Computed values

Compound; Case; Functional; Remark; Ga 2p3/2 core-level binding energy (CLBE, from the surface's pre-adsorption vacuum level, aligned to one measured peak) [eV]
bare GaN(10-10); "surface Ga atom (bonded to 3 N, and to Cl of the adsorbate; 0.1 Å below the adsorbate-free surface's top heavy atom; one of 2 alike) beside intact adsorbed HfCl4, coverage 1.01 per nm²"; PBEsol ΔSCF on r²SCAN+rVV10 geometries; "its lab check passed, but had no case like this; its calibration, in a metal, may not carry over"; 1122.42